Computed values

According to DFT-r2SCAN, P_i diffusion in cubic zirconium mononitride in Fm-3m, no. 225 (at rest P takes a site of N and pushes that atom out, at the highest saddle for diffusion in three dimensions, P next to 2 N and 2 Zr) has a minimum P-N distance of 1.88 Å, a minimum P-Zr distance of 2.24 Å, a P offset from the nearest ideal N position of 1.62 Å and a jump length of P of 3.44 Å.